Computed values

[hybrid DFT (HSE06)] Si-Si + F complex at a regular bond near the Si4O5N2/Si(001) interface, 0.1 Å into the a-Si4O5N2 from interface 2 (remark: one site in one model; the defect moves or rebonds away from this site; includes a wider rearrangement of the stack; its depth differs with its charge; this method missed its lab check): E(0/-1) − E_V, with E_V of Si = 0.68 eV
[DFT (r2SCAN)] interstitial H near the interface of SiO2 on Si(001) (model 3), 1.3 Å into the amorphous SiO2 from interface 1, bonded to 1 Si at charge +1, bonded to 1 Si at charge -1 (remark: one site in one model; one charge is only metastable; its rebonding leaves an atom further out short of a bond; the H stays a proton, with its electrons on the stack's own atoms; the same calculation in HSE06 missed its lab check): E(+1/0) − E_V, with E_V of Si = 1.23 eV, E(0/-1) − E_V, with E_V of Si = 0.83 eV
[TASK] P on Si's site near the interface of HfO2/SiO2 on Si(001), 2.1 Å into the Si from interface 1, the upper (001) face of Si against SiO2 (remark: one site in one model; one charge is only metastable; includes a wider rearrangement of the stack; the same calculation in HSE06 missed its lab check): E(0/-1) − E_V, with E_V of Si = 1.06 eV